Computed values

NaMg2V3O10 (P-1, No. 2) by DFT-r2SCAN -> mean Bader atomic volume of sodium 9.2 Å3, mean Bader atomic volume of magnesium 4.7 Å3, mean Bader atomic volume of vanadium 7.4 Å3, mean Bader atomic volume of oxygen 15.9 Å3
In4CrCl7 (C2/m, No. 12) by r2SCAN+U+rVV10 -> mean Bader atomic volume of indium 26.8 Å3, mean Bader atomic volume of chromium 10.0 Å3, mean Bader atomic volume of chlorine 28.2 Å3
Tl6RuO6 (R-3, No. 148) by DFT-r2SCAN -> mean Bader atomic volume of thallium 25.3 Å3, mean Bader atomic volume of ruthenium 9.7 Å3, mean Bader atomic volume of oxygen 12.4 Å3
Sc5Hf3 (Pmm2, No. 25) by DFT-r2SCAN -> mean Bader atomic volume of scandium 19.2 Å3, mean Bader atomic volume of hafnium 29.8 Å3
Ba4MgAu3 (Pmm2, No. 25) by DFT-r2SCAN -> mean Bader atomic volume of barium 33.4 Å3, mean Bader atomic volume of magnesium 29.2 Å3, mean Bader atomic volume of gold 42.0 Å3
Cs2RbPaF8 (I-4m2) by DFT-r2SCAN -> mean Bader atomic volume of cesium 35.0 Å3, mean Bader atomic volume of rubidium 26.9 Å3, mean Bader atomic volume of protactinium 14.9 Å3, mean Bader atomic volume of fluorine 16.0 Å3
Hf3Se2 (I4/mmm, No. 139) by r2SCAN+rVV10 -> mean Bader atomic volume of hafnium 17.9 Å3, mean Bader atomic volume of selenium 25.9 Å3
CsK2WF6 (P21/c, No. 14) by r2SCAN+U -> mean Bader atomic volume of cesium 36.5 Å3, mean Bader atomic volume of potassium 19.9 Å3, mean Bader atomic volume of tungsten 14.6 Å3, mean Bader atomic volume of fluorine 16.8 Å3
PbV2Cl6 (P-31m) by r2SCAN+U+rVV10 -> mean Bader atomic volume of lead 24.2 Å3, mean Bader atomic volume of vanadium 11.3 Å3, mean Bader atomic volume of chlorine 29.0 Å3
Cs3La2NpS6 (C2/m, No. 12) by r2SCAN+rVV10 -> mean Bader atomic volume of cesium 37.3 Å3, mean Bader atomic volume of lanthanum 21.7 Å3, mean Bader atomic volume of neptunium 21.8 Å3, mean Bader atomic volume of sulfur 33.9 Å3
Na2YHgF8 (P-1) by DFT-r2SCAN -> mean Bader atomic volume of sodium 8.0 Å3, mean Bader atomic volume of yttrium 12.0 Å3, mean Bader atomic volume of mercury 15.7 Å3, mean Bader atomic volume of fluorine 14.4 Å3
Y2Co5B4 (Fmmm, No. 69) by DFT-r2SCAN -> mean Bader atomic volume of yttrium 13.6 Å3, mean Bader atomic volume of cobalt 11.8 Å3, mean Bader atomic volume of boron 9.2 Å3
MgRhP (Pnma, No. 62) by DFT-r2SCAN -> mean Bader atomic volume of magnesium 5.5 Å3, mean Bader atomic volume of rhodium 19.4 Å3, mean Bader atomic volume of phosphorus 19.3 Å3
Mg2Ni2RhO6 (C2/m, No. 12) by r2SCAN+U -> mean Bader atomic volume of magnesium 4.5 Å3, mean Bader atomic volume of nickel 8.5 Å3, mean Bader atomic volume of rhodium 10.7 Å3, mean Bader atomic volume of oxygen 12.2 Å3
Ru3PtAl4 (Pmmm, No. 47) by DFT-r2SCAN -> mean Bader atomic volume of ruthenium 21.8 Å3, mean Bader atomic volume of platinum 22.7 Å3, mean Bader atomic volume of aluminum 4.9 Å3
BaAu6Zn12 (R-3m) by DFT-r2SCAN -> mean Bader atomic volume of barium 27.7 Å3, mean Bader atomic volume of gold 23.1 Å3, mean Bader atomic volume of zinc 14.8 Å3
NaCu4S4 (P-3m1, No. 164) by DFT-r2SCAN -> mean Bader atomic volume of sodium 8.8 Å3, mean Bader atomic volume of copper 13.5 Å3, mean Bader atomic volume of sulfur 22.0 Å3
Zr2Pd9Sn (P4/mmm) by DFT-r2SCAN -> mean Bader atomic volume of zirconium 12.4 Å3, mean Bader atomic volume of palladium 16.8 Å3, mean Bader atomic volume of tin 15.9 Å3
Li2NbO3 (C2/m, No. 12) by DFT-r2SCAN -> mean Bader atomic volume of lithium 3.0 Å3, mean Bader atomic volume of niobium 10.0 Å3, mean Bader atomic volume of oxygen 13.8 Å3
Sc5TiZn6 (Cmmm, No. 65) by DFT-r2SCAN -> mean Bader atomic volume of scandium 12.1 Å3, mean Bader atomic volume of titanium 14.1 Å3, mean Bader atomic volume of zinc 23.5 Å3
YbMg2Sb2 (P-3m1) by r2SCAN+rVV10 -> mean Bader atomic volume of ytterbium 18.7 Å3, mean Bader atomic volume of magnesium 7.5 Å3, mean Bader atomic volume of antimony 51.9 Å3
Mg2Ag2Zn (C2/m, No. 12) by DFT-r2SCAN -> mean Bader atomic volume of magnesium 6.7 Å3, mean Bader atomic volume of silver 26.7 Å3, mean Bader atomic volume of zinc 21.2 Å3
Sc6Pd5Sn (Cmmm, No. 65) by DFT-r2SCAN -> mean Bader atomic volume of scandium 11.2 Å3, mean Bader atomic volume of palladium 25.7 Å3, mean Bader atomic volume of tin 28.1 Å3
Sc6Ir5Pd (Cmmm, No. 65) by DFT-r2SCAN -> mean Bader atomic volume of scandium 9.6 Å3, mean Bader atomic volume of iridium 24.4 Å3, mean Bader atomic volume of palladium 21.1 Å3